hydrogen interstitial in a-InGaZnO4 (mean value over samples) was studied in HSE06 (relaxed in HSE06) (remark: a learned potential made the glass; not checked against measurements; the RPA puts such levels lower in energy), where its charge transition level ε(+1/-1) below the CBM using the lowest-energy site of each charge state (-1 state restricted to the hydride) equals -0.82 eV.